Br6CdCs2Pb (space group Fm-3m), (001) in-plane biaxial strain of -1% | LAK | directional harmonic mean hole mass ⟨1/mh*⟩⁻¹ 0.528 mₑ
ordered KBr0.75Cl0.25 (space group Im-3m) | DFT-LDA | direction-averaged optical dielectric constant 2.942 | mean long-wavelength refractive index 1.715 | Δn (ne − no) 0.000